First-principles data

rhombohedral AgSc₅SeS₇ (R3m, #160) | PET-OMat-S (machine-learned potential) | E_form: -1.7 eV/atom